{"formula": "Zn2SnO4 (P4122) with Ce on 3.12% of the Zn sites (7.7×10²⁰ cm⁻³)", "case": "periodic array of neutral dopants, site beside 4 O, at the undoped r2SCAN lattice, no spin-orbit coupling", "xc": "r2SCAN meta-GGA", "remark": "not checked against measurements; the relaxation didn't fully converge", "mean energy of the third-lowest majority-spin Ce f level in the conduction band (above the valence band edge) [eV]": 4.54, "bottom of the third-lowest majority-spin Ce f level in the conduction band (above the valence band edge) [eV]": 4.31, "top of the third-lowest majority-spin Ce f level in the conduction band (above the valence band edge) [eV]": 4.69, "filling of the third-lowest majority-spin Ce f level in the conduction band [%]": 0.0, "share on Ce of the third-lowest majority-spin Ce f level in the conduction band [%]": 85}